According to DFT (r2SCAN), Ca2Au3GaAl4 [P-4m2] has a real dielectric function ε_1(633 nm) of -12 and an absorptive part ε_2 of the complex permittivity for 633 nm light of 19.

According to r²SCAN+rVV10, C8H11Br3Ti [P-1] has an electron density-of-states effective mass of 17 mₑ, a N_C (300 K) of 1.8e+21 cm⁻³, an energy separation to the next conduction band of 0.00 eV, a hole effective mass of 4.8 mₑ, a hole density-of-states effective mass of 6.6 mₑ and an effective density of states at the valence band edge at 300 K of 4.2e+20 cm⁻³.